DFT results

We ran HSE06 with spin–orbit coupling on the In₀.₇₅Ga₀.₂₅As₀.₉₃₇₅P₀.₀₆₂₅–InAsP (P content 43.75%) heterointerface on a (001) InP₀.₈₇₅Sb₀.₁₂₅ substrate and found that its electron barrier from the first layer into the second is 0.136 eV, its hole barrier from the first layer into the second is 0.128 eV, its calculated first layer's gap is 0.485 eV and its calculated second layer's gap is 0.750 eV.
We ran r²SCAN+rVV10 with HSE06 band edges on a film of GeS(001) on RuIn₃(101) and found that its valence offset (film less substrate) is -0.73 eV and its conduction offset (film less substrate) is 0.40 eV.
We ran r2SCAN on TiCr2 on α-Ga2O3(0001) and found that its interface energy is -3.67 J/m².
When interfacial indium impurity on silicon lattice sites, ZrSi₂(010) on Si(001) (1.69·10¹⁴ at./cm²) is calculated with r2SCAN (remark: an idealized interface; this method failed its lab check), the electron barrier is 0.30 eV and the hole barrier is 0.48 eV.
We ran r2SCAN on IrW on amorphous SiO2 (remark: a learned potential made the glass) and found that its effective work function is 4.350 eV, its work function of the parted electrode is 4.678 eV and its unrelaxed work of separation is 1.065 J/m².
When a film of crystalline Mo₃VC₄ on a-HfO₂ is calculated with r2SCAN (remark: a learned potential made the glass; this method failed its lab check), the effective work function is 4.484 eV.
When HfSi(001) grown on Ca₃AsN(110) is calculated with r²SCAN+rVV10 (remark: this method failed a lab check: work of separation), the work of separation is 1.71 J/m².
We ran r²SCAN+rVV10 on I4/mcm W5Si3(100) on 4H SiC(10-10) (remark: this method failed a lab check: work of separation) and found that its work of separation is 2.59 J/m².